r²SCAN run on (10-10) AlC12PSi10 surface (space group P3) finished: surface energy σ = 2.99 J m⁻²
r²SCAN run on (02-1) Al4Au3Pd3Zn2 surface (space group P1) finished: surface energy σ = 1.11 J m⁻²
r²SCAN run on tungstia (WO3) (space group P2_1/c), (102) face finished: surface energy σ = 0.53 J m⁻²
r²SCAN run on (11-23) AgAsO6Sr3 surface (space group R-3c) (remark: may be polar) finished: surface energy σ = 1.13 J m⁻²
r²SCAN run on (10-11) C4HfTiW2 surface (space group P-3m1) finished: surface energy σ = 2.93 J m⁻²
r²SCAN run on (001) Fe2NdSi2 surface (space group I4/mmm) finished: surface energy σ = 1.79 J m⁻²
r2SCAN+rVV10 run on (110) Mg2O4Pd surface (space group P4_122) finished: surface energy σ = 1.55 J m⁻²
r2SCAN+rVV10 run on (111) B2CaIr2 surface (space group Fddd) finished: surface energy σ = 1.78 J m⁻²
r²SCAN run on NaAg2Mg2Ga3S8 (space group P2), (120) surface finished: surface energy σ = 0.51 J m⁻²
r²SCAN run on (001) N20Na5Ta12 surface (space group C2/m) finished: surface energy σ = 0.90 J m⁻²
r²SCAN run on (001) Ag7Pd6RhZn6 surface (space group Cm) finished: surface energy σ = 1.02 J m⁻²
r²SCAN run on Lu2Zr2O7 (space group C2/m), (132) surface finished: surface energy σ = 1.21 J m⁻²
r²SCAN run on NiCuAs2 (space group P-3m1), (01-12) surface, no spin finished: surface energy σ = 0.85 J m⁻²
r²SCAN run on NbV5C3 (space group C2/m), (021) surface finished: surface energy σ = 2.96 J m⁻²
r²SCAN run on (201) Ga2Ir2Sn surface (space group Pbcn) finished: surface energy σ = 1.51 J m⁻²
r2SCAN+U run on (11-26) Al2GeNiO6 surface (space group R3) finished: surface energy σ = 1.81 J m⁻²
r2SCAN+rVV10 run on (010) S24Sc4Zr9 surface (space group C2/m) finished: surface energy σ = 0.93 J m⁻²
r2SCAN+rVV10 run on (0001) Ag3LaS6Sb2 surface (space group R3) finished: surface energy σ = 0.40 J m⁻²
r²SCAN run on (0001) La2LiS3 surface (space group P-3m1) finished: surface energy σ = 0.30 J m⁻²
r²SCAN run on (001) CuNa2S4Sb surface (space group I-4) finished: surface energy σ = 0.35 J m⁻²
r²SCAN run on CNAS (Al3Ca3NbO14Si2), (21-31) face finished: surface energy σ = 1.37 J m⁻²
r²SCAN run on (010) AlO3Rb3 surface (space group C2/m) finished: surface energy σ = 0.47 J m⁻²
r²SCAN run on (310) Co2Rh surface (space group Cmcm) finished: surface energy σ = 2.20 J m⁻²
r²SCAN run on (111) La3O6Tl surface (space group Ia-3) finished: surface energy σ = 0.59 J m⁻²